DFT results

When MgCu2Se2 (space group P-3m1) is calculated with DFT-HSE06, the lowest optical phonon at the zone centre (negative if imaginary) is 88.93 cm⁻¹.
When V2MoCr (space group No. 225) (+1.5% axial strain along [110] at fixed cross-section) is calculated with DFT-HSE06, the lowest optical phonon at the zone centre (negative if imaginary) is 235.9 cm⁻¹.
We ran DFT-PBEsol on CsTl2NbSe4 (space group No. 121) and found that its lowest optical phonon at the zone centre (negative if imaginary) is 21.85 cm⁻¹, its mean electronic relative permittivity is 6.747, its long-wavelength refractive index (mean over directions) is 2.598 and its birefringence (extraordinary less ordinary index) is -0.447.
When HfRhPtGa (space group I-4m2) is calculated with PET-OMat-S (machine-learned potential), the lowest optical phonon at the zone centre (negative if imaginary) is 108.4 cm⁻¹.
We ran DFT-PBEsol on SrZrAu2Zn2 (space group No. 164) and found that its lowest optical phonon at the zone centre (negative if imaginary) is 64.85 cm⁻¹, its resistivity from phonons at 300 K (in the basal plane) is 24.70 μΩ cm, its resistivity from phonons at 300 K (along c) is 94.16 μΩ cm, its electron-phonon coupling constant λ is 0.441 and its electrons' mean free path at 300 K is 5.213 nm.
We ran DFT-PBEsol on ZrCdAg2 (space group No. 119) and found that its lowest optical phonon at the zone centre (negative if imaginary) is 118.8 cm⁻¹.
When Au6LiAg (space group Cmmm) (-0.75% uniaxial strain along [010]) is calculated with DFT-r2SCAN, the lowest optical phonon at the zone centre (negative if imaginary) is 51.47 cm⁻¹.
We ran DFT-PBEsol on CsNaH2I4 (space group No. 97) and found that its lowest optical phonon at the zone centre (negative if imaginary) is -56.50 cm⁻¹, its mean electronic relative permittivity is 3.682, its long-wavelength refractive index (mean over directions) is 1.919 and its birefringence (extraordinary less ordinary index) is -0.295.
When K2PtS2 (space group Immm) is calculated with DFT-PBEsol, the lowest optical phonon at the zone centre (negative if imaginary) is 87.83 cm⁻¹, the mean lattice thermal conductivity at 300 K is 3.466 W/(m K) and the mean lattice thermal conductivity at 300 K with a single isotope of each element is 3.495 W/(m K).
When ZrSiO4 (zirconium(IV) silicate) (space group No. 216) is calculated with DFT-PBEsol, the lowest optical phonon at the zone centre (negative if imaginary) is 46.34 cm⁻¹.
When CdHgS2 (space group No. 160) is calculated with HISS, the lowest optical phonon at the zone centre (negative if imaginary) is 25.88 cm⁻¹.
We ran DFT-r2SCAN on HgZn2SSe2 (space group No. 156) and found that its lowest optical phonon at the zone centre (negative if imaginary) is 25.54 cm⁻¹.